compound & space group & case & functional & remark & result \\
\hline
InGaZnO$_4$ & #10 & N-vacancy pair (NO–VO), Ga/Zn row ordering, q = +1, O site with 2 × Ga at 1.88–2.15 Å and 2 × Zn at 1.97 Å & r2SCAN & such values missed their lab check, which had only other elements & initial-state Ga 2p BE shift vs. pristine bulk (one atom at 1.7 Å from the defect center, lower-valued of 2 distinct environments there) 0.40 eV; initial-state Ga 2p core-level shift (CLS, binding-energy scale) from pristine bulk for one atom in the shell 1.7 Å from the defect center, higher in value of the shell's 2 site classes 0.61 eV; Zn 2p binding-energy shift from the defect-free crystal in the initial-state approximation (average of 2 atoms 2.9 Å from the defect center) 0.34 eV; Zn 2p binding-energy shift from the defect-free crystal in the initial-state approximation (average of 2 atoms 3.0 Å from the defect center) 1.33 eV \\
hydroxylated α-Al2O3(0001), with 15.3 bridging OH per nm² & - & band of the Al-O stretch of OH bonded to two Al (mixed with the motion of the slab's own bonds; one mode per cell) at the reacting site after the step O-H* + SiMe3Cl → O-SiMe3* + HCl, 1.4 nm² cell & rev-vdW-DF2 & such values missed their lab check in r2SCAN+rVV10; the product may have lower forms; less sure, as it couples to atoms that were held & harmonic frequency ω 649 cm⁻¹ \\